DFT results

At the r2SCAN meta-GGA level, the (0001) surface plane of SnInNb₁₂Si₄C₆ (space group P-6) shows a surface energy σ of 1.79 J/m2. At the r2SCAN meta-GGA level, the (100) surface plane of IrNi₃₅Te₂₄ (space group Pm) shows a surface energy σ of 0.71 J/m2. At the r2SCAN meta-GGA level, the (111) surface of ScCu (space group Cmcm) shows a surface energy σ of 1.38 J/m2. At the r2SCAN meta-GGA level, the (201) surface plane of Nb₃Hf₅Sc₂C₁₀ (space group P2₁/m) shows a surface energy σ of 2.19 J/m2. At the r2SCAN meta-GGA level, the (20-1) surface plane of Ti₂Sc₄C₅ (space group C2/m) shows a surface energy σ of 1.55 J/m2. According to r2SCAN meta-GGA, the (001) surface plane of Hg₃AuPd₄ (space group P4/mmm) has a surface energy σ of 1.18 J/m2. At the r2SCAN meta-GGA level, the (11-20) surface plane of ScYS₃ (space group R3c) shows a surface energy σ of 0.77 J/m2. At the r2SCAN meta-GGA level, the (0001) surface of InSnTe3 (space group R3m) shows a surface energy σ of 0.04 J/m2. According to r2SCAN meta-GGA, the (001) surface plane of PtRu (space group P4/mmm) has a surface energy σ of 1.89 J/m2. At the r2SCAN+rVV10 level, the (021) surface plane of Li₂H₄TeO₆ (space group C2/m) (remark: perhaps lowered by a distortion) shows a surface energy σ of 0.42 J/m2. At the r2SCAN+U level, the (110) surface plane of SnMnSi₂O₆ (space group C2/c) shows a surface energy σ of 0.53 J/m2. At the r2SCAN meta-GGA level, the (001) surface of CuInGaO4 (space group P2/m) shows a surface energy σ of 0.95 J/m2. At the r2SCAN+rVV10 level, the (010) surface of GaAlS3 (space group Cmc21) shows a surface energy σ of 0.15 J/m2. According to r2SCAN meta-GGA, the (110) surface plane of BeMgSe₂ (space group Pna2₁) has a surface energy σ of 0.43 J/m2. At the r2SCAN meta-GGA level, the (321) surface plane of MoHf₄Ge₃ (space group I4/mcm) shows a surface energy σ of 1.99 J/m2. At the r2SCAN meta-GGA level, the (010) surface of MgSi2O5 (space group Cmme) shows a surface energy σ of 1.08 J/m2. At the r2SCAN+rVV10 level, the (0001) surface of ScSiS3 (space group R-3) shows a surface energy σ of 0.15 J/m2. According to r2SCAN meta-GGA, the (001) surface plane of ZnSr₃Te₄ (space group P-42₁c) has a surface energy σ of 0.41 J/m2. According to r2SCAN meta-GGA, the (11-2) surface plane of Al₄Ni₃O₉ (space group C2/m) has a surface energy σ of 1.22 J/m2. At the r2SCAN meta-GGA level, the (10-14) surface of Ag2MgCdI6 (space group R3) shows a surface energy σ of 0.09 J/m2. According to r2SCAN meta-GGA, the (001) surface plane of TcTi₇Ca₈O₂₄ (space group P-1) has a surface energy σ of 1.29 J/m2. According to r2SCAN meta-GGA, the (010) surface plane of MoWMg₂N₄ (space group Pbcm) has a surface energy σ of 2.69 J/m2. According to r2SCAN+U, the (031) surface plane of FeGd₂SbO₇ (space group Imma) (remark: may be polar) has a surface energy σ of 1.25 J/m2. At the r2SCAN meta-GGA level, the (11-1) surface plane of Rb₂SiBr₄ (space group P2₁/m) shows a surface energy σ of 0.09 J/m2. According to r2SCAN meta-GGA, the (10-14) surface plane of Rh₇LiO₁₂ (space group R3) has a surface energy σ of 1.49 J/m2. According to r2SCAN meta-GGA, the (010) surface plane of GaLaSrO₄ (space group Cmcm) has a surface energy σ of 0.97 J/m2. At the r2SCAN meta-GGA level, the (110) surface plane of MgK₂Ge (space group Cmcm) shows a surface energy σ of 0.32 J/m2. At the r2SCAN+rVV10 level, the (10-1) surface plane of C₁₂As₄N₁₂BrF₃₁ (space group P1) shows a surface energy σ of 0.12 J/m2. At the r2SCAN meta-GGA level, the (221) surface plane of Zn₃MgLi₄N₄ (space group P-43m) (remark: may be polar) shows a surface energy σ of 1.18 J/m2. According to r2SCAN+rVV10, the (10-1) surface of VO2F (space group P2/c) has a surface energy σ of 0.20 J/m2. At the r2SCAN meta-GGA level, the (001) surface plane of NdNa₅O₄ (space group Immm) shows a surface energy σ of 0.58 J/m2. At the r2SCAN meta-GGA level, the (11-21) surface plane of Pd₅La (space group P6/mmm) shows a surface energy σ of 1.40 J/m2.